DFT results

Compound; Symmetry; Method; Poisson's ratio (Hill average); Longitudinal speed of sound in a polycrystal [km/s]; Transverse speed of sound in a polycrystal [km/s]; Elastic Debye temperature [K]
Sr2CaAu; Amm2; PBEsol; 0.277; 2.890; 1.604; 157.9